Calculated properties

In-Zn-O in the amorphous phase (In:Zn at. ratio 5:1), In atom (bonded to 5 O; 3.36 Å from the defect) at interstitial H (charge -1; as H on metal; nearest metals In at 1.7 Å, In at 2.5 Å, In at 3.1 Å, In at 3.3 Å and In at 3.4 Å) | r²SCAN (remark: such values missed their lab check, which had only other elements; a learned potential made the glass; usually not the lowest form at this charge; includes a lasting rearrangement of the glass) | quadrupole coupling C_Q of ¹¹⁵In -169 MHz | field-gradient asymmetry η 0.73
amorphous In-Ga-Zn-O (In:Ga:Zn = 3:1:1), In atom (bonded to 6 O; 3.42 Å from the defect) at an O vacancy (charge +2; the missing O was bonded to 1 In and 2 Ga; nearest metals Ga at 2.1 Å, Ga at 2.2 Å, In at 2.8 Å, In at 3.4 Å and In at 3.5 Å) | LAK on r2SCAN geometries (remark: such values missed their lab check, which had only other elements; a learned potential made the glass) | quadrupole coupling C_Q of ¹¹⁵In -296 MHz
amorphous In-Ga-Zn-O (In:Ga:Zn = 5:1:3), In atom (bonded to 5 O; 2.57 Å from the defect) at interstitial H (charge -1; as a hydroxyl; nearest metals Zn at 2.6 Å, Zn at 2.6 Å, In at 2.6 Å, In at 2.6 Å and Ga at 2.7 Å) | HSE06 on r2SCAN geometries (remark: such values missed their lab check, which had only other elements; a learned potential made the glass; metals trap two of the electrons, and in HSE06 such forms are almost never as stable as charge +1; includes a lasting rearrangement of the glass; the sign means little, as η is near 1) | quadrupole coupling C_Q of ¹¹⁵In 182 MHz
In-Ga-O in the amorphous phase (In:Ga at. ratio 1:2), In atom (bonded to 6 O; to 5 O without the defect; 3.68 Å from the defect) at an O vacancy (charge 0; the missing O was bonded to 1 In and 2 Ga; nearest metals Ga at 1.5 Å, In at 1.9 Å, Ga at 2.4 Å, In at 3.2 Å and Ga at 3.6 Å) | HSE06 on r2SCAN geometries (remark: such values missed their lab check, which had only other elements; a learned potential made the glass) | quadrupole coupling C_Q of ¹¹⁵In 269 MHz
amorphous In-Ga-Zn-O (In:Ga:Zn = 1:2:1), In atom (bonded to 6 O; 3.93 Å from the defect) at an O vacancy holding two H (charge 0; as two H on metals; the missing O was bonded to 2 In, 1 Ga and 1 Zn; nearest metals Zn at 2.1 Å, In at 2.2 Å, Ga at 2.3 Å, In at 2.4 Å and In at 3.3 Å) | r²SCAN (remark: such values missed their lab check, which had only other elements; a learned potential made the glass; the sign means little, as η is near 1) | quadrupole coupling C_Q of ¹¹⁵In 226 MHz | field-gradient asymmetry η 0.95
amorphous In-Zn oxide (In:Zn = 1:1), In atom (bonded to 5 O at 2.03 to 2.18 Å), defect-free, quenched sample 5 | r²SCAN (remark: such values missed their lab check, which had only other elements; a learned potential made the glass) | quadrupole coupling C_Q of ¹¹⁵In -156 MHz | field-gradient asymmetry η 0.50
amorphous In-Ga-Zn-O (In:Ga:Zn = 3:1:2), In atom (with a share of the trapped electrons; neighbours O at 2.23, 2.34, 2.36 and 2.60 Å; nearest metal In at 3.09 Å; 1.5 Å from the defect) at an O vacancy with one H 4.4 Å away (charge -1; as H on metal; the missing O was bonded to 3 In; the metals nearest to the vacant site are In at 1.5 Å, In at 2.2 Å, Ga at 2.5 Å, In at 2.7 Å and In at 3.5 Å) | r²SCAN (remark: such values missed their lab check, which had only other elements; a learned potential made the glass; it may ionize in a larger cell; metals trap two of the electrons, and in HSE06 such forms are almost never as stable as charge +1; includes a lasting rearrangement of the glass) | quadrupole coupling C_Q of ¹¹⁵In -292 MHz | field-gradient asymmetry η 0.61
In-Ga-O in the amorphous phase (In:Ga at. ratio 3:1), In atom (bonded to 5 O and 1 H; to 5 O without the defect; 1.81 Å from the defect) at an O vacancy holding two H (charge 0; as two H on metals; the missing O was bonded to 3 In and 1 Ga; nearest metals Ga at 2.1 Å, In at 2.2 Å, In at 2.2 Å, In at 2.3 Å and In at 3.6 Å) | LAK on r2SCAN geometries (remark: such values missed their lab check, which had only other elements; a learned potential made the glass) | quadrupole coupling C_Q of ¹¹⁵In 274 MHz
amorphous In-Ga oxide (In:Ga = 1:5), In atom (bonded to 5 O; 3.48 Å from the defect) at an O vacancy (charge +2; the missing O was bonded to 3 Ga; nearest metals Ga at 2.2 Å, Ga at 2.6 Å, Ga at 2.9 Å, Ga at 3.1 Å and Ga at 3.1 Å) | HSE06 on r2SCAN geometries (remark: such values missed their lab check, which had only other elements; a learned potential made the glass) | quadrupole coupling C_Q of ¹¹⁵In 113 MHz
amorphous In-Ga-Zn-O (In:Ga:Zn = 2:1:3), In atom (bonded to 6 O; 2.82 Å from the defect) at interstitial H (charge -1; as a hydroxyl; nearest metals Zn at 2.4 Å, Ga at 2.4 Å, In at 2.6 Å, In at 2.8 Å and Zn at 3.0 Å) | LAK on r2SCAN geometries (remark: such values missed their lab check, which had only other elements; a learned potential made the glass; metals trap two of the electrons, and in HSE06 such forms are almost never as stable as charge +1) | quadrupole coupling C_Q of ¹¹⁵In 156 MHz
InGaZnO4 quenched into the amorphous state at 3 K ps⁻¹, In atom (bonded to 6 O; 2.13 Å from the defect) at an O vacancy (charge +2; the missing O was bonded to 1 In, 1 Ga and 1 Zn; nearest metals In at 2.1 Å, Ga at 2.4 Å, Zn at 2.7 Å, Ga at 3.6 Å and Ga at 3.7 Å) | r²SCAN (remark: such values missed their lab check, which had only other elements; a learned potential made the glass; includes a lasting rearrangement of the glass) | quadrupole coupling C_Q of ¹¹⁵In 141 MHz | field-gradient asymmetry η 0.80
In-Ga-O in the amorphous phase (In:Ga at. ratio 2:1), In atom (bonded to 6 O; 3.26 Å from the defect) at an O vacancy holding one H (charge +1; as H on metal; the missing O was bonded to 1 In and 2 Ga; nearest metals Ga at 1.8 Å, Ga at 2.0 Å, In at 2.6 Å, In at 3.3 Å and In at 3.3 Å) | LAK on r2SCAN geometries (remark: such values missed their lab check, which had only other elements; a learned potential made the glass) | quadrupole coupling C_Q of ¹¹⁵In -166 MHz
In2O3 (amorphous), In atom (bonded to 6 O; 3.28 Å from the defect) at an O vacancy holding two H (charge +2; as one H on metal and a hydroxyl; the missing O was bonded to 4 In; nearest metals In at 2.1 Å, In at 2.1 Å, In at 2.4 Å, In at 2.6 Å and In at 3.5 Å) | HSE06 on r2SCAN geometries (remark: such values missed their lab check, which had only other elements; a learned potential made the glass) | quadrupole coupling C_Q of ¹¹⁵In -146 MHz
amorphous In-Ga-Zn-O (In:Ga:Zn = 10:1:1), In atom (bonded to 5 O; 3.75 Å from the defect) at interstitial H (charge -1; as a hydroxyl; nearest metals In at 2.7 Å, In at 2.8 Å, Zn at 2.9 Å, In at 3.2 Å and In at 3.3 Å) | r²SCAN (remark: such values missed their lab check, which had only other elements; a learned potential made the glass; it may ionize in a larger cell; metals trap two of the electrons, and in HSE06 such forms are almost never as stable as charge +1) | quadrupole coupling C_Q of ¹¹⁵In -196 MHz | field-gradient asymmetry η 0.43
amorphous In-Ga-Zn oxide (In:Ga:Zn = 4:1:1), In atom (neighbours O at 2.12, 2.16, 2.19, 2.20 and 2.21 Å; H at 1.80 Å; nearest metal In at 2.96 Å; 1.8 Å from the defect) at an O vacancy holding two H (charge 0; as two H on metals; the missing O was bonded to 4 In; nearest metals In at 2.1 Å, In at 2.2 Å, In at 2.3 Å, In at 2.4 Å and Ga at 3.2 Å) | r²SCAN (remark: such values missed their lab check, which had only other elements; a learned potential made the glass) | quadrupole coupling C_Q of ¹¹⁵In -180 MHz | field-gradient asymmetry η 0.30
amorphous In-Ga-Zn-O (In:Ga:Zn = 3:2:1), In atom (bonded to 5 O at 2.04 to 2.24 Å), defect-free, quenched sample 6 | HSE06 on r2SCAN geometries (remark: such values missed their lab check, which had only other elements; a learned potential made the glass) | quadrupole coupling C_Q of ¹¹⁵In -297 MHz
amorphous In-Ga-Zn oxide (In:Ga:Zn = 5:1:6), In atom (bonded to 6 O at 2.13 to 2.36 Å), defect-free, quenched sample 7 | r²SCAN (remark: such values missed their lab check, which had only other elements; a learned potential made the glass) | quadrupole coupling C_Q of ¹¹⁵In 220 MHz | field-gradient asymmetry η 0.75
amorphous In-Zn oxide (In:Zn = 2:1), In atom (bonded to 5 O; 3.96 Å from the defect) at interstitial H (charge -1; as H on metal; nearest metals Zn at 1.6 Å, Zn at 1.8 Å, Zn at 2.9 Å, In at 2.9 Å and In at 3.1 Å) | HSE06 on r2SCAN geometries (remark: such values missed their lab check, which had only other elements; a learned potential made the glass; usually not the lowest form at this charge) | quadrupole coupling C_Q of ¹¹⁵In -73 MHz
In-Zn-O in the amorphous phase (In:Zn at. ratio 1:3), In atom (bonded to 5 O at 2.09 to 2.25 Å), defect-free, quenched sample 7 | HSE06 on r2SCAN geometries (remark: such values missed their lab check, which had only other elements; a learned potential made the glass) | quadrupole coupling C_Q of ¹¹⁵In 297 MHz
amorphous In-Ga-Zn-O (In:Ga:Zn = 2:3:1), In atom (bonded to 6 O at 2.06 to 2.39 Å), defect-free, quenched sample 5 | r²SCAN (remark: such values missed their lab check, which had only other elements; a learned potential made the glass) | quadrupole coupling C_Q of ¹¹⁵In 147 MHz | field-gradient asymmetry η 0.41
amorphous In-Ga-Zn oxide (In:Ga:Zn = 1:4:1), In atom (bonded to 6 O at 2.10 to 2.25 Å), defect-free, quenched sample 4 | r²SCAN (remark: such values missed their lab check, which had only other elements; a learned potential made the glass) | quadrupole coupling C_Q of ¹¹⁵In -60 MHz | field-gradient asymmetry η 0.48
amorphous In-Zn oxide (In:Zn = 1:5), In atom (bonded to 5 O; to 4 O without the defect; 3.72 Å from the defect) at an O vacancy holding one H (charge -1; as H on metal; the missing O was bonded to 2 In and 2 Zn; nearest metals Zn at 1.8 Å, In at 2.3 Å, In at 2.4 Å, Zn at 2.7 Å and Zn at 3.6 Å) | HSE06 on r2SCAN geometries (remark: such values missed their lab check, which had only other elements; a learned potential made the glass; it may ionize in a larger cell; metals trap two of the electrons, and in HSE06 such forms are almost never as stable as charge +1) | quadrupole coupling C_Q of ¹¹⁵In -244 MHz
In-Ga-O in the amorphous phase (In:Ga at. ratio 1:1), In atom (bonded to 5 O at 2.11 to 2.24 Å), defect-free, quenched sample 7 | HSE06 on r2SCAN geometries (remark: such values missed their lab check, which had only other elements; a learned potential made the glass) | quadrupole coupling C_Q of ¹¹⁵In 250 MHz